With r²SCAN+rVV10, we obtain for amorphous Hf₀.₅₁Al₀.₄₉O₀.₉₅N₀.₅₄ (remark: a learned potential made the glass) an isochoric specific heat capacity from harmonic phonons at 500 K of 0.421 J/(g K) and an isochoric specific heat capacity from harmonic phonons at 600 K of 0.439 J/(g K).
With r²SCAN+rVV10, we obtain for amorphous Si₀.₆₁Al₀.₃₉O₁.₃₈N₀.₂₈ (remark: a learned potential made the glass) an isochoric specific heat capacity from harmonic phonons at 100 K of 0.235 J/(g K), an isochoric specific heat capacity from harmonic phonons at 150 K of 0.395 J/(g K), an isochoric specific heat capacity from harmonic phonons at 200 K of 0.534 J/(g K), an isochoric specific heat capacity from harmonic phonons at 250 K of 0.650 J/(g K), an isochoric specific heat capacity from harmonic phonons at 300 K of 0.747 J/(g K) and an isochoric specific heat capacity from harmonic phonons at 400 K of 0.890 J/(g K).
Calculations on amorphous Al₂O₃-HfO₂ (molar ratio 41.8:58.2) with r²SCAN+rVV10 (remark: a learned potential made the glass) yield an isochoric specific heat capacity from harmonic phonons at 100 K of 0.138 J/(g K), an isochoric specific heat capacity from harmonic phonons at 150 K of 0.224 J/(g K), an isochoric specific heat capacity from harmonic phonons at 200 K of 0.299 J/(g K), an isochoric specific heat capacity from harmonic phonons at 250 K of 0.358 J/(g K), an isochoric specific heat capacity from harmonic phonons at 300 K of 0.403 J/(g K) and an isochoric specific heat capacity from harmonic phonons at 400 K of 0.463 J/(g K).
With r²SCAN+rVV10, we obtain for amorphous Ge₄₀Se₃₉S₂₁ (remark: a learned potential made the glass) an isochoric specific heat capacity from harmonic phonons at 500 K of 0.365 J/(g K) and an isochoric specific heat capacity from harmonic phonons at 600 K of 0.368 J/(g K).
With r²SCAN+rVV10, we obtain for amorphous Si₀.₆₆Zr₀.₂₂Ba₀.₁₂O₀.₄₈N₀.₉₃ (remark: a learned potential made the glass) an isochoric specific heat capacity from harmonic phonons at 500 K of 0.646 J/(g K) and an isochoric specific heat capacity from harmonic phonons at 600 K of 0.684 J/(g K).
Calculations on amorphous Al67Y33 oxide with r²SCAN+rVV10 (remark: a learned potential made the glass) yield an isochoric specific heat capacity from harmonic phonons at 100 K of 0.210 J/(g K), an isochoric specific heat capacity from harmonic phonons at 150 K of 0.341 J/(g K), an isochoric specific heat capacity from harmonic phonons at 200 K of 0.451 J/(g K), an isochoric specific heat capacity from harmonic phonons at 250 K of 0.538 J/(g K), an isochoric specific heat capacity from harmonic phonons at 300 K of 0.606 J/(g K) and an isochoric specific heat capacity from harmonic phonons at 400 K of 0.696 J/(g K).
Calculations on amorphous B₀.₅₉N₀.₃H₀.₁₁ (density 1.821 g/cm³) with r²SCAN+rVV10 (remark: a learned potential made the glass) yield an isochoric specific heat capacity from harmonic phonons at 100 K of 0.211 J/(g K), an isochoric specific heat capacity from harmonic phonons at 150 K of 0.401 J/(g K), an isochoric specific heat capacity from harmonic phonons at 200 K of 0.608 J/(g K), an isochoric specific heat capacity from harmonic phonons at 250 K of 0.811 J/(g K), an isochoric specific heat capacity from harmonic phonons at 300 K of 0.999 J/(g K) and an isochoric specific heat capacity from harmonic phonons at 400 K of 1.31 J/(g K).
With r²SCAN+rVV10, we obtain for amorphous Te₇₅As₁₄Sn₁₁ (remark: a learned potential made the glass) an isochoric specific heat capacity from harmonic phonons at 100 K of 0.175 J/(g K), an isochoric specific heat capacity from harmonic phonons at 150 K of 0.192 J/(g K), an isochoric specific heat capacity from harmonic phonons at 200 K of 0.199 J/(g K), an isochoric specific heat capacity from harmonic phonons at 250 K of 0.202 J/(g K), an isochoric specific heat capacity from harmonic phonons at 300 K of 0.204 J/(g K) and an isochoric specific heat capacity from harmonic phonons at 400 K of 0.206 J/(g K).